Task: estimate the PBEsol on HSE06 geometries result for a vacancy of O in rutile SnO2 in P42/mnm (charge +1, spin 1/2, about C2v symmetry, nucleus: Sn with 6 O at 2.05 to 2.08 Å, 3.78 Å from the atom with the most spin, mean of 2 alike) (remark: the isotropic part lacks core polarization).
Answer: isotropic component of the tin-119 hyperfine tensor -290 MHz and axial hyperfine parameter b(¹¹⁹Sn) in A∥ = a + 2b 0.04 MHz